{"formula": "La2Pt5Si2", "sg": "P4/mmm", "case": "on the lattice of Y2Pt5Si2", "xc": "PBEsol+SOC", "remark": "doubtful", "density of states within about 0.2 eV of the Fermi energy [states/eV per atom]": 0.535}
{"formula": "orthorhombic LuGe3", "sg": "Cmcm, No. 63", "xc": "r2SCAN", "density of states within about 0.2 eV of the Fermi energy [states/eV per atom]": 0.290, "arithmetic mean of the Voigt and Reuss shear moduli [GPa]": 61.60, "modulus of elasticity (Hill average) [GPa]": 148.4, "Poisson's ratio (Voigt–Reuss–Hill average)": 0.204, "speed of sound (longitudinal, polycrystalline) [km/s]": 4.463, "S-wave velocity of the polycrystalline material [km/s]": 2.721}
{"formula": "trigonal CdAuLaAs2", "sg": "P3m1, No. 156", "xc": "LDA", "density of states within about 0.2 eV of the Fermi energy [states/eV per atom]": 0.027}
{"formula": "tetragonal Ga3Ni2Co2Hf", "sg": "P-4m2, No. 115", "xc": "TASK", "density of states within about 0.2 eV of the Fermi energy [states/eV per atom]": 0.713}